Computed values

1. Sc4Ni3Au [R-3m]: DFT-r2SCAN ε″ (interband, 0.5 eV) 19, ε″ (interband, 0.75 eV) 11, ε″ (interband, 1 eV) 11, ε″ (interband, 1.25 eV) 7.0, ε″ (interband, 1.5 eV) 5.7, ε″ (interband, 2 eV) 6.7
2. trigonal Ge7 Zr10 [P-31m, No. 162]: DFT-r2SCAN ε″ (interband, 0.5 eV) 70, ε″ (interband, 0.75 eV) 28, ε″ (interband, 1 eV) 24, ε″ (interband, 1.25 eV) 22, ε″ (interband, 1.5 eV) 19, ε″ (interband, 2 eV) 17
3. trigonal Cs3 F9 Na1 Pb2 [P-3m1, No. 164]: DFT-r2SCAN ε″ (interband, 3 eV) 0.60, ε″ (interband, 5 eV) 0.32
4. tetragonal Bi1 Ga2 Y5 [I4/mcm, No. 140]: DFT-r2SCAN ε″ (interband, 0.5 eV) 38, ε″ (interband, 0.75 eV) 21, ε″ (interband, 1 eV) 22, ε″ (interband, 1.25 eV) 24, ε″ (interband, 1.5 eV) 24, ε″ (interband, 2 eV) 15
5. hexagonal Au2 Mg1 Pd3 [P-62m, No. 189]: DFT-r2SCAN ε″ (interband, 3 eV) 11, ε″ (interband, 5 eV) 4.6
6. Sr3Au4As2 [C2/m]: r2SCAN+rVV10 ε″ (interband, 0.5 eV) 9.8, ε″ (interband, 0.75 eV) 6.6, ε″ (interband, 1 eV) 5.9, ε″ (interband, 1.25 eV) 5.4, ε″ (interband, 1.5 eV) 6.3, ε″ (interband, 2 eV) 15
7. hexagonal In3 Ir2 Zr3 [P-62m, No. 189]: DFT-r2SCAN ε″ (interband, 0.5 eV) 39, ε″ (interband, 0.75 eV) 46, ε″ (interband, 1 eV) 54, ε″ (interband, 1.25 eV) 37, ε″ (interband, 1.5 eV) 30, ε″ (interband, 2 eV) 27
8. HfTiPd4 [C2/m]: DFT-r2SCAN ε″ (interband, 0.5 eV) 30, ε″ (interband, 0.75 eV) 29, ε″ (interband, 1 eV) 25, ε″ (interband, 1.25 eV) 14, ε″ (interband, 1.5 eV) 11, ε″ (interband, 2 eV) 15
9. orthorhombic Ca1 Ni5 Si3 [Cmcm, No. 63]: DFT-r2SCAN ε″ (interband, 3 eV) 9.2, ε″ (interband, 5 eV) 6.5
10. tetragonal Ge2 Sn1 Y4 [I-42d, No. 122]: DFT-r2SCAN ε″ (interband, 0.5 eV) 16, ε″ (interband, 0.75 eV) 20, ε″ (interband, 1 eV) 28, ε″ (interband, 1.25 eV) 33, ε″ (interband, 1.5 eV) 23, ε″ (interband, 2 eV) 16
11. orthorhombic La2 Pt1 Zn1 [Amm2, No. 38]: DFT-r2SCAN ε″ (interband, 3 eV) 8.4, ε″ (interband, 5 eV) 6.5
12. Y8GeSb4Se3 [R-3m]: r2SCAN+rVV10 ε″ (interband, 3 eV) 9.2, ε″ (interband, 5 eV) 9.1
13. Ca2Ag4InAl3 [P-4m2]: DFT-r2SCAN ε″ (interband, 3 eV) 4.8, ε″ (interband, 5 eV) 4.8
14. tetragonal Ga3 Ge1 Ir4 La2 [P-4m2, No. 115]: DFT-r2SCAN ε″ (interband, 0.5 eV) 37, ε″ (interband, 0.75 eV) 36, ε″ (interband, 1 eV) 32, ε″ (interband, 1.25 eV) 28, ε″ (interband, 1.5 eV) 28, ε″ (interband, 2 eV) 20
15. monoclinic Ba1 Ni3 Sb2 [C2/m, No. 12]: DFT-r2SCAN ε″ (interband, 0.5 eV) 56, ε″ (interband, 0.75 eV) 38, ε″ (interband, 1 eV) 24, ε″ (interband, 1.25 eV) 16, ε″ (interband, 1.5 eV) 12, ε″ (interband, 2 eV) 11
16. hexagonal Ca2 Ir3 V1 [P6_3/mmc, No. 194]: DFT-r2SCAN ε″ (interband, 3 eV) 13, ε″ (interband, 5 eV) 7.7
17. BaSrCu2 [P63mc]: r2SCAN+rVV10 ε″ (interband, 3 eV) 4.9, ε″ (interband, 5 eV) 2.4
18. B33 ZrNi [Cmcm, No. 63]: DFT-r2SCAN ε″ (interband, 0.5 eV) 64, ε″ (interband, 0.75 eV) 55, ε″ (interband, 1 eV) 43, ε″ (interband, 1.25 eV) 36, ε″ (interband, 1.5 eV) 25, ε″ (interband, 2 eV) 21
19. Ba2ZnGa3 [Cm]: DFT-r2SCAN ε″ (interband, 0.5 eV) 24, ε″ (interband, 0.75 eV) 15, ε″ (interband, 1 eV) 16, ε″ (interband, 1.25 eV) 18, ε″ (interband, 1.5 eV) 24, ε″ (interband, 2 eV) 24
20. orthorhombic Ru1 Ta1 [Pmma, No. 51]: DFT-r2SCAN ε″ (interband, 3 eV) 27, ε″ (interband, 5 eV) 15
21. tetragonal B2 Ce3 N3 Ni2 [I4/mmm, No. 139]: DFT-r2SCAN ε″ (interband, 3 eV) 9.3, ε″ (interband, 5 eV) 5.6
22. Sr3Ga4Si2 [C2/m]: DFT-r2SCAN ε″ (interband, 0.5 eV) 16, ε″ (interband, 0.75 eV) 8.8, ε″ (interband, 1 eV) 9.1, ε″ (interband, 1.25 eV) 8.0, ε″ (interband, 1.5 eV) 7.6, ε″ (interband, 2 eV) 15
23. CaAuGa2Al [Imm2]: DFT-r2SCAN ε″ (interband, 3 eV) 17, ε″ (interband, 5 eV) 5.2
24. Sr3Pt4Sn4 [I-43m]: DFT-r2SCAN ε″ (interband, 0.5 eV) 44, ε″ (interband, 0.75 eV) 48, ε″ (interband, 1 eV) 43, ε″ (interband, 1.25 eV) 35, ε″ (interband, 1.5 eV) 24, ε″ (interband, 2 eV) 12